First-principles data

Within hybrid DFT (HSE06), zinc aluminum selenide in P-42m, no. 111 is found to have a calculated widest gap near the Fermi level of 3.103 eV and a calculated gap between filled and empty levels of 3.103 eV. As measured, ZnAl2Se4 (I-4) has a band gap of 3.5 eV (single crystal, 298 K).
Within hybrid DFT (HSE06), the neutral point defect V_K in KMg2Cd2As3 in R-3m, no. 166 (32-atom simulation cell) is found to have a calculated widest gap near the Fermi level of 0.896 eV and a calculated gap between filled and empty levels of 0.000 eV.
A sheet of RhClI2 was studied in hybrid DFT (HSE06), where its calculated widest gap near the Fermi level equals 2.466 eV and its calculated gap between filled and empty levels equals 2.466 eV.
BeZn3Te4 in P-43m, no. 215 was studied in revPBE0, where its calculated widest gap near the Fermi level equals 3.408 eV and its calculated gap between filled and empty levels equals 3.408 eV.
Within hybrid DFT (HSE06), LaPSe in Pnma is found to have a calculated widest gap near the Fermi level of 0.411 eV and a calculated gap between filled and empty levels of 0.411 eV.
Within TASK, the neutral point defect V_Li in high-pressure Ama2 lithium tetrahydridoborate (48-atom simulation cell) (remark: doubtful) is found to have a calculated widest gap near the Fermi level of 7.344 eV.
Cs2AcYS4 in P2/m, no. 10 was studied in r²SCAN-L, where its calculated widest gap near the Fermi level equals 2.548 eV and its calculated gap between filled and empty levels equals 2.548 eV.
The point defect Sb_Bi in NaBiZr2O6 in R3, no. 146 (1 out of 4) was studied in DFT (LDA), where its calculated widest gap near the Fermi level equals 3.173 eV and its calculated gap between filled and empty levels equals 3.173 eV.
Within HSE06+D3(BJ), the point defect Sb_Se (site 6 of 6) in Ga3AlSe3S in P3m1, no. 156 (1 out of 18) is found to have a calculated widest gap near the Fermi level of 1.442 eV and a calculated gap between filled and empty levels of 0.000 eV.
Ga6Al2NP7 in Pm, no. 6 was studied in hybrid DFT (HSE06), where its calculated widest gap near the Fermi level equals 1.552 eV and its calculated gap between filled and empty levels equals 1.552 eV.
VFeF6 in R-3 was studied in HSE12 (remark: doubtful), where its calculated widest gap near the Fermi level equals 3.284 eV.
The neutral point defect V_O (next to 2 Hf and 2 Zn) in Zn2HfO4 in Imma, no. 74 (28-atom simulation cell) was studied in GW (G0W0 from PBE), where its calculated widest gap near the Fermi level equals 3.469 eV and its calculated gap between filled and empty levels equals 3.469 eV.